- MgYAg2 (space group P4/mmm): PET-OMat-S (machine-learned potential) C44 30.67 GPa, Poisson's ratio (Voigt–Reuss–Hill average) 0.345, speed of sound (longitudinal, polycrystalline) 3.628 km/s, transverse wave speed c_T in a polycrystalline solid 1.764 km/s, θ_D from the mean sound velocity 212.1 K